When monoclinic CuNa4TeO6 (space group C2/c) is calculated with r2SCAN, the hole effective density of states (Nv) at 300 K is 7.9e+20 per cm³, the splitting between the top valence band and the next same-spin band is 0.00 eV and the absolute VBM↑–VBM↓ separation is 0.54 eV.
When ScMo2Al (space group F-43m) is calculated with r2SCAN, the density of states at the Fermi energy is 0.044 per eV per atom.
When Ti4GeSi7 (space group P-1) is calculated with r2SCAN, the bulk resistivity times mean free path along the axis where the product is largest is 47.4 ×10⁻¹⁶ Ω m².
We ran r2SCAN on orthorhombic FeNb2Si2 (space group Immm) and found that its 4d orbital population per Nb atom (occupied states) is 4.4, its barycentre of the filled part of the Nb 4d band referenced to the Fermi energy is -2.65 eV, its 3d orbital population per Fe atom (occupied states) is 6.9, its barycentre of the filled part of the Fe 3d band referenced to the Fermi energy is -2.42 eV, its 3p orbital population per Si atom (occupied states) is 2.9 and its barycentre of the filled part of the Si 3p band referenced to the Fermi energy is -4.25 eV.
We ran r2SCAN on Sr2Pd2Sn (space group C2/c) and found that its reflectance (λ = 450 nm) is 45 %, its reflectance (λ = 550 nm) is 54 %, its reflectance (λ = 633 nm) is 57 % and its reflectance (λ = 650 nm) is 56 %.
When trigonal Y3As2P (space group P-3m1) is calculated with HSE06, the calculated band-gap energy is 0.00 eV.
We ran r2SCAN on orthorhombic Ga2Ir2Sr3 (space group Pbcm) and found that its calculated band gap with SOC is 0.00 eV.
We ran r2SCAN+rVV10 on Ba3Pd4Bi2As2 (space group P-3m1) and found that its bare plasma frequency ωpl is 3.74 eV, its rms band velocity at the Fermi level is 5.64 ×10⁵ m/s, its ρλ is 22.9 ×10⁻¹⁶ Ω m², its minimum plasma frequency is 0.51 eV, its maximum plasma frequency is 4.57 eV and its resistivity scaling figure of merit ρλ for the best axis is 15.4 ×10⁻¹⁶ Ω m².